Calculated properties

Within r2SCAN+rVV10, indium cluster (n = 5) on a monolayer MoTe2 support (most favorable lying-down configuration) is found to have a shortest In-In distance within the cluster of 2.94 Å, a shortest distance to a surface Te atom of 2.99 Å, a net Bader charge on the cluster of 0.72 e, a net Hirshfeld spin moment on the cluster of 0.0 μB and an adhesion energy against the free cluster frozen in this shape (positive if bound) of 2.40 eV.
Within ωB97M-V/SMD//B3LYP-D4, the solution-phase oxidation by HO2⁻ of the Si–Ge linkage in Si(OH)F2–GeH3 (a cluster mimicking SiGe, with water as solvent) (multistep oxidation in 1 M etchant with 3 extra explicit solvent waters) (remark: this method missed its lab check) is found to have a Gibbs energy of the reactant complex relative to the separated reactants (25 °C) of -32.6 kJ/mol, a Gibbs energy of the intermediate relative to the separated reactants (adduct, 25 °C) of -41.0 kJ/mol, a Gibbs energy of the second transition state relative to the separated reactants (Ge-O forms, Si-Ge breaks, O-O breaks and H transfer, 25 °C) of -12.0 kJ/mol and a Gibbs energy of the product complex relative to the separated reactants (25 °C) of -511.0 kJ/mol.